Computed values

[r2SCAN+U] orthorhombic gadolinium manganite: effective density of valence states at 300 K = 1.2e+20 per cm³, distance to the next valence band of its spin = 0.52 eV, distance to the valence top of the other spin = 1.65 eV